Calculated properties

diamond cubic Si [Fd-3m], Ga on Si's site next to interstitial Fe, charge 0, spin 3/2, about C3v symmetry, nucleus: Si with 4 Si at 2.34 to 2.39 Å and 1 Fe at 2.45 Å, 2.45 Å from the atom with the most spin, mean of 3 alike / r²SCAN on HSE06 geometries / integrated spin magnetization in the atom's Voronoi volume 0.046 electrons